Computed values

Crystal	System	Theory	Remark	Result
isolated neutral He–Be diatomic system	energies in the center-of-mass system, collision at zero impact parameter, lowest state found	scalar-relativistic MP2	not checked against measurements	distance of closest approach (at 1000 eV) 0.0790 Å
isolated neutral O–P diatomic system	energies in the center-of-mass system, collision at zero impact parameter, lowest state found	scalar-relativistic r2SCAN	not checked against measurements	distance of closest approach (at 1000 eV) 0.3243 Å; distance of closest approach (at 3000 eV) 0.1939 Å
isolated neutral Co–Te diatomic system	energies in the center-of-mass system, collision at zero impact parameter, lowest state found	scalar-relativistic ωB97M-V	not checked against measurements	distance of closest approach (at 1 eV) 1.832 Å; distance of closest approach (at 3 eV) 1.745 Å; distance of closest approach (at 10 eV) 1.579 Å; distance of closest approach (at 30 eV) 1.368 Å; distance of closest approach (at 100 eV) 1.100 Å; distance of closest approach (at 300 eV) 0.864 Å
isolated neutral S–Pb diatomic system	energies in the center-of-mass system, collision at zero impact parameter, lowest state found	scalar-relativistic r2SCAN	not checked against measurements	distance of closest approach (at 300 eV) 0.855 Å; distance of closest approach (at 1000 eV) 0.614 Å; distance of closest approach (at 3000 eV) 0.428 Å
isolated neutral Mo–Hg diatomic system	energies in the center-of-mass system, collision at zero impact parameter, lowest state found	scalar-relativistic r2SCAN	not checked against measurements	distance of closest approach (at 1000 eV) 0.738 Å; distance of closest approach (at 3000 eV) 0.539 Å
isolated neutral Se–Te diatomic system	energies in the center-of-mass system, collision at zero impact parameter, lowest state found	scalar-relativistic CCSD(T)	not checked against measurements	distance of closest approach (at 1 eV) 1.895 Å; distance of closest approach (at 3 eV) 1.826 Å; distance of closest approach (at 10 eV) 1.672 Å; distance of closest approach (at 30 eV) 1.460 Å; distance of closest approach (at 100 eV) 1.172 Å; distance of closest approach (at 300 eV) 0.919 Å
an isolated pair of neutral He and Sn atoms	lowest electronic state found, head-on collision, by centre-of-mass energy	scalar-relativistic LDA	not checked against measurements	distance of closest approach (at 1 eV) 1.682 Å; distance of closest approach (at 3 eV) 1.443 Å; distance of closest approach (at 10 eV) 1.173 Å; distance of closest approach (at 30 eV) 0.931 Å; distance of closest approach (at 100 eV) 0.667 Å; distance of closest approach (at 300 eV) 0.4553 Å
an isolated pair of neutral Tc and Ta atoms	lowest electronic state found, head-on collision, by centre-of-mass energy	scalar-relativistic MP2	not checked against measurements; lacks spin-orbit coupling, which matters here; less sure, as one determinant describes the pair poorly; far from CCSD(T), as second order isn't enough	distance of closest approach (at 1 eV) 1.543 Å; distance of closest approach (at 3 eV) 1.521 Å; distance of closest approach (at 10 eV) 1.453 Å; distance of closest approach (at 30 eV) 1.329 Å
isolated neutral Ca–Ge diatomic system	energies in the center-of-mass system, collision at zero impact parameter, lowest state found	scalar-relativistic ωB97M-V	not checked against measurements	distance of closest approach (at 1 eV) 2.139 Å; distance of closest approach (at 3 eV) 1.925 Å; distance of closest approach (at 10 eV) 1.590 Å; distance of closest approach (at 30 eV) 1.307 Å; distance of closest approach (at 100 eV) 1.016 Å; distance of closest approach (at 300 eV) 0.752 Å
an isolated pair of neutral B and Rb atoms	lowest electronic state found, head-on collision, by centre-of-mass energy	scalar-relativistic PBE0	not checked against measurements	distance of closest approach (at 1000 eV) 0.3687 Å; distance of closest approach (at 3000 eV) 0.221 Å
isolated neutral Ne–Ba diatomic system	energies in the center-of-mass system, collision at zero impact parameter, lowest state found	scalar-relativistic PBE0	not checked against measurements	distance of closest approach (at 1000 eV) 0.510 Å
isolated neutral Zr–Sb diatomic system	energies in the center-of-mass system, collision at zero impact parameter, lowest state found	scalar-relativistic r2SCAN	not checked against measurements	distance of closest approach (at 300 eV) 0.951 Å; distance of closest approach (at 1000 eV) 0.701 Å; distance of closest approach (at 3000 eV) 0.4967 Å
homonuclear pair of neutral boron atoms in isolation	energies in the center-of-mass system, collision at zero impact parameter, lowest state found	scalar-relativistic LDA	not checked against measurements	distance of closest approach (at 1000 eV) 0.1618 Å; distance of closest approach (at 3000 eV) 0.0777 Å
an isolated pair of neutral Mo and La atoms	lowest electronic state found, head-on collision, by centre-of-mass energy	scalar-relativistic r2SCAN	not checked against measurements; r2SCAN's free La atom has a configuration that isn't the lowest in CCSD(T)	distance of closest approach (at 1 eV) 1.838 Å; distance of closest approach (at 3 eV) 1.769 Å; distance of closest approach (at 10 eV) 1.633 Å; distance of closest approach (at 30 eV) 1.451 Å; distance of closest approach (at 100 eV) 1.207 Å
isolated neutral B–Co diatomic system	energies in the center-of-mass system, collision at zero impact parameter, lowest state found	scalar-relativistic CCSD(T)	not checked against measurements	distance of closest approach (at 1 eV) 1.267 Å; distance of closest approach (at 3 eV) 1.191 Å; distance of closest approach (at 10 eV) 1.046 Å; distance of closest approach (at 30 eV) 0.873 Å; distance of closest approach (at 100 eV) 0.676 Å; distance of closest approach (at 300 eV) 0.4976 Å
an isolated pair of neutral Au and Hg atoms	lowest electronic state found, head-on collision, by centre-of-mass energy	scalar-relativistic ωB97M-V	not checked against measurements	distance of closest approach (at 1 eV) 2.204 Å; distance of closest approach (at 3 eV) 2.055 Å; distance of closest approach (at 10 eV) 1.835 Å; distance of closest approach (at 30 eV) 1.598 Å; distance of closest approach (at 100 eV) 1.313 Å; distance of closest approach (at 300 eV) 1.054 Å
isolated neutral Li–Ru diatomic system	energies in the center-of-mass system, collision at zero impact parameter, lowest state found	scalar-relativistic Hartree-Fock	not checked against measurements	distance of closest approach (at 1000 eV) 0.3205 Å; distance of closest approach (at 3000 eV) 0.1862 Å
isolated neutral La–Ta diatomic system	energies in the center-of-mass system, collision at zero impact parameter, lowest state found	scalar-relativistic MP2	not checked against measurements; lacks spin-orbit coupling, which matters here	distance of closest approach (at 100 eV) 1.247 Å; distance of closest approach (at 300 eV) 1.002 Å
isolated neutral N–Mg diatomic system	energies in the center-of-mass system, collision at zero impact parameter, lowest state found	scalar-relativistic PBE0	not checked against measurements	distance of closest approach (at 1000 eV) 0.2883 Å; distance of closest approach (at 3000 eV) 0.1601 Å
an isolated pair of neutral Sc and Rb atoms	lowest electronic state found, head-on collision, by centre-of-mass energy	scalar-relativistic MP2	not checked against measurements	distance of closest approach (at 1000 eV) 0.555 Å
an isolated pair of neutral V and Zn atoms	lowest electronic state found, head-on collision, by centre-of-mass energy	scalar-relativistic LDA	not checked against measurements	distance of closest approach (at 1000 eV) 0.522 Å; distance of closest approach (at 3000 eV) 0.3641 Å
an isolated pair of neutral Ar and Cr atoms	lowest electronic state found, head-on collision, by centre-of-mass energy	scalar-relativistic CCSD(T)	not checked against measurements; less sure, as one determinant describes the pair poorly	distance of closest approach (at 10 eV) 1.537 Å
isolated neutral C–Re diatomic system	energies in the center-of-mass system, collision at zero impact parameter, lowest state found	scalar-relativistic LDA	not checked against measurements	distance of closest approach (at 300 eV) 0.638 Å; distance of closest approach (at 1000 eV) 0.4398 Å; distance of closest approach (at 3000 eV) 0.293 Å
an isolated pair of neutral Be and Cl atoms	lowest electronic state found, head-on collision, by centre-of-mass energy	scalar-relativistic r2SCAN	not checked against measurements	distance of closest approach (at 1000 eV) 0.2645 Å; distance of closest approach (at 3000 eV) 0.1424 Å
an isolated pair of neutral Kr and Hf atoms	lowest electronic state found, head-on collision, by centre-of-mass energy	scalar-relativistic CCSD(T)	not checked against measurements; lacks spin-orbit coupling, which matters here	distance of closest approach (at 1 eV) 2.495 Å; distance of closest approach (at 3 eV) 2.155 Å; distance of closest approach (at 10 eV) 1.816 Å; distance of closest approach (at 30 eV) 1.508 Å; distance of closest approach (at 100 eV) 1.190 Å
isolated neutral Zr–Re diatomic system	energies in the center-of-mass system, collision at zero impact parameter, lowest state found	scalar-relativistic PBE0	not checked against measurements; lacks spin-orbit coupling, which matters here	distance of closest approach (at 1 eV) 1.697 Å; distance of closest approach (at 3 eV) 1.641 Å; distance of closest approach (at 10 eV) 1.525 Å; distance of closest approach (at 30 eV) 1.369 Å; distance of closest approach (at 100 eV) 1.153 Å
an isolated pair of neutral B and La atoms	lowest electronic state found, head-on collision, by centre-of-mass energy	scalar-relativistic MP2	not checked against measurements	distance of closest approach (at 1 eV) 1.609 Å; distance of closest approach (at 3 eV) 1.522 Å; distance of closest approach (at 10 eV) 1.343 Å; distance of closest approach (at 30 eV) 1.131 Å; distance of closest approach (at 100 eV) 0.868 Å; distance of closest approach (at 300 eV) 0.628 Å
isolated neutral Be–Ar diatomic system	energies in the center-of-mass system, collision at zero impact parameter, lowest state found	scalar-relativistic CCSD(T)	not checked against measurements	distance of closest approach (at 1 eV) 2.136 Å; distance of closest approach (at 3 eV) 1.625 Å; distance of closest approach (at 10 eV) 1.265 Å; distance of closest approach (at 30 eV) 0.997 Å; distance of closest approach (at 100 eV) 0.697 Å; distance of closest approach (at 300 eV) 0.4521 Å
isolated neutral Pt–Au diatomic system	energies in the center-of-mass system, collision at zero impact parameter, lowest state found	scalar-relativistic CCSD(T)	not checked against measurements	distance of closest approach (at 300 eV) 1.031 Å
isolated neutral He–Ni diatomic system	energies in the center-of-mass system, collision at zero impact parameter, lowest state found	scalar-relativistic Hartree-Fock	not checked against measurements	distance of closest approach (at 1 eV) 1.878 Å; distance of closest approach (at 3 eV) 1.374 Å; distance of closest approach (at 10 eV) 1.027 Å; distance of closest approach (at 30 eV) 0.774 Å; distance of closest approach (at 100 eV) 0.532 Å; distance of closest approach (at 300 eV) 0.3622 Å
an isolated pair of neutral Cr and Pt atoms	lowest electronic state found, head-on collision, by centre-of-mass energy	scalar-relativistic r2SCAN	not checked against measurements	distance of closest approach (at 300 eV) 0.857 Å; distance of closest approach (at 1000 eV) 0.643 Å; distance of closest approach (at 3000 eV) 0.4632 Å
isolated neutral Ca–Os diatomic system	energies in the center-of-mass system, collision at zero impact parameter, lowest state found	scalar-relativistic ωB97M-V	not checked against measurements; lacks spin-orbit coupling, which matters here	distance of closest approach (at 1 eV) 1.896 Å; distance of closest approach (at 3 eV) 1.733 Å; distance of closest approach (at 10 eV) 1.524 Å; distance of closest approach (at 30 eV) 1.315 Å; distance of closest approach (at 100 eV) 1.066 Å